Computed values

formula	system	theory	remark	result
an O vacancy in a stack of amorphous Al2O3 between W(110) electrodes with 6.2 more O per nm²	9.5 Å from the electrode's outer plane at interface 2, in the amorphous Al2O3, at a site bonded to 3 Al, 8.8×10¹³ per cm²	LAK	one site in one model; not checked against measurements	defect formation energy at the electrode Fermi level, referenced to O<sub>2</sub> molecules 5.99 eV; energy to transfer this site's O into an inner interstitial site of the electrode (negative if energetically favourable) 6.77 eV; E(O moved to nearer interface) − E(O at this site) 2.01 eV
N_O in the TiN(001)/m-HfO<sub>2</sub>(010)/TiN(001) stack with 3.7 excess O per nm²	2.1 Å from the terminating plane of the electrode at interface 1, local bonding 2 Hf + 1 Ti, density per area 9.4×10¹³ cm⁻²	DFT-PBEsol	one site in one model; not checked against measurements	formation energy with the electron reservoir at the electrode Fermi level and N<sub>2</sub> and O<sub>2</sub> molecules as the atomic reservoirs 3.36 eV
an O vacancy in a stack of orthorhombic Hf0.5Zr0.5O2 between TiN(111) electrodes with 5.6 more O per nm²	8.8 Å from the electrode's outer plane at interface 2, in the orthorhombic Hf0.5Zr0.5O2, at a site bonded to 1 Hf + 2 Zr, 6.3×10¹³ per cm²	LAK	one site in one model; not checked against measurements	defect formation energy at the electrode Fermi level, referenced to O<sub>2</sub> molecules 6.54 eV; energy to transfer this site's O into an inner interstitial site of the electrode (negative if energetically favourable) 8.01 eV; ΔE<sub>scav</sub> for O from this site into a N vacancy already present in the electrode (< 0 favourable) 1.70 eV; E(O moved to nearer interface) − E(O at this site) 2.81 eV
C on O's site in a stack of monoclinic ZrO2(010) between TiN(001) electrodes with 5.5 more O per nm²	10.0 Å from the electrode's outer plane at interface 1, in the monoclinic ZrO2, at a site bonded to 3 Zr, 9.2×10¹³ per cm²	DFT (r2SCAN)	one site in one model; a lone defect's would differ; not checked against measurements	formation energy E<sub>form</sub> at the metal electrode's Fermi level (chemical potentials from graphite and the O<sub>2</sub> molecule) 8.99 eV
interstitial N in a stack of monoclinic HfO2(010) between Mo(110) electrodes with 5.6 more O per nm²	interface #1, 1.2 Å from the electrode's outermost atomic layer, 9.4×10¹³/cm²	LAK	one site in one model; includes another atom's leaving its site; not checked against measurements	defect formation energy at the electrode Fermi level, referenced to N<sub>2</sub> molecules -1.62 eV
W vacancy in a stack of monoclinic HfO2(010) between W(110) electrodes with 5.6 more O per nm²	at interface 1, in the electrode monolayer next to the oxide, with 1 O–defect and 10 W–defect bonds, 9.4×10¹³ cm⁻²	DFT-PBEsol	one site in one model; not checked against measurements	formation energy at the electrode's Fermi level (against bcc W) 1.84 eV
interstitial H in a TiN(001)/a-Al<sub>2</sub>O<sub>3</sub>/TiN(001) stack	interface #1, 1.1 Å from the electrode's outermost atomic layer, 8.6×10¹³/cm²	LAK	one site in one model; not checked against measurements	defect formation energy at the electrode Fermi level, referenced to H<sub>2</sub> molecules 1.03 eV
N_O substitution in the Mo(110)/amorphous SiO<sub>2</sub>/Mo(110) sandwich containing 1.8 extra O per nm²	distance to the outermost electrode plane 8.9 Å, interface 1, in am-SiO<sub>2</sub>, coordination 2 Si, sheet density 8.9×10¹³ cm⁻²	hybrid DFT (HSE06)	one site in one model; includes a wider rearrangement of the stack; a lone defect's would differ; not checked against measurements	formation energy with the electron reservoir at the electrode Fermi level and N<sub>2</sub> and O<sub>2</sub> molecules as the atomic reservoirs 4.55 eV
an O vacancy in a stack of amorphous HfO2 between Pt(111) electrodes	2.1 Å from the electrode's outer plane at interface 1, at a site bonded to 2 Hf + 1 Pt, 9.9×10¹³ per cm²	DFT (r2SCAN)	one site in one model; includes a wider rearrangement of the stack; not checked against measurements	defect formation energy at the electrode Fermi level, referenced to O<sub>2</sub> molecules 2.26 eV; energy to transfer this site's O into an inner interstitial site of the electrode (negative if energetically favourable) 3.28 eV
Cl_i in a stack of amorphous Al<sub>2</sub>O<sub>3</sub> between Mo(110) electrodes at 6.2 excess O per square nanometre	interface #1, 2.2 Å from the electrode's outermost atomic layer, 8.9×10¹³/cm²	DFT-PBEsol	one site in one model; includes another atom's leaving its site; not checked against measurements	defect formation energy at the electrode Fermi level, referenced to Cl<sub>2</sub> molecules -1.46 eV
O vacancy in a stack of monoclinic HfO<sub>2</sub>(001) sandwiched between TaC(001) electrodes	2.1 Å from the terminating plane of the electrode at interface 2, local bonding 2 Hf + 1 Ta, density per area 7.5×10¹³ cm⁻²	DFT (r2SCAN)	one site in one model; includes another atom's leaving its site; not checked against measurements	defect formation energy at the electrode Fermi level, referenced to O<sub>2</sub> molecules 4.84 eV; energy to transfer this site's O into an inner interstitial site of the electrode (negative if energetically favourable) 6.06 eV; ΔE<sub>scav</sub> for O from this site into a C vacancy already present in the electrode (< 0 favourable) 2.02 eV; E(O moved to nearer interface) − E(O at this site) -0.04 eV
an N vacancy in a stack of amorphous Ta2O5 between TiN(001) electrodes	4.2 Å inside the electrode from interface 1, at a site bonded to 6 Ti, 8.6×10¹³ per cm²	DFT (r2SCAN)	one site in one model; not checked against measurements	defect formation energy at the electrode Fermi level, referenced to N<sub>2</sub> molecules 2.96 eV
La-for-Hf substitution in a monoclinic HfO<sub>2</sub>(001) stack with Ti<sub>3</sub>AlC(001) electrodes on both sides	7-fold O-coordinated site in m-HfO<sub>2</sub>, 5.3 Å from the electrode's outermost plane at interface 1, 7.5×10¹³ cm⁻²	hybrid DFT (HSE06)	one site in one model; run without spin; a hybrid's energy for a metal is a doubtful reference; not checked against measurements	formation energy E<sub>form</sub> at the metal electrode's Fermi level (chemical potentials from dhcp La and hcp Hf) -0.02 eV
interstitial H in a TaN(001)/a-HfO<sub>2</sub>/TaN(001) stack	interface #1, 2.1 Å from the electrode's outermost atomic layer, 8.0×10¹³/cm²	DFT-PBEsol	one site in one model; not checked against measurements	defect formation energy at the electrode Fermi level, referenced to H<sub>2</sub> molecules -0.41 eV
O-for-N substitution in the TaN(001)/a-SiO<sub>2</sub>/TaN(001) stack (excess O: 4.0 nm⁻²)	in the interfacial atomic layer of the electrode at interface 1, 5 Ta nearest neighbours, areal density 8.0×10¹³ cm⁻²	LAK	one site in one model; not checked against measurements	formation energy with the electron reservoir at the electrode Fermi level and O<sub>2</sub> and N<sub>2</sub> molecules as the atomic reservoirs -1.82 eV